Calculated properties

the ring-opening step cyclo[C(CHC)CCCHCHCH]* -> CCHCHCHC(C)CHC* on the Ru(0001) surface was studied in RPBE//rev-vdW-DF2 (remark: not checked against measurements), where its reaction energy E_rxn, non-interacting separate adsorbates equals -0.10 eV.